MgMnAu2 (P4/mmm); DFT (r2SCAN); mean interband ε″ (800–2500 nm): 40
Mg2CuGe (P21/m, no. 11); DFT (r2SCAN); mean interband ε″ (800–2500 nm): 32
Rh2Zn2Ga (P4/mbm, no. 127); DFT (r2SCAN); mean interband ε″ (800–2500 nm): 11
La4Ni3Ge (Pmm2, no. 25); DFT (r2SCAN); mean interband ε″ (800–2500 nm): 35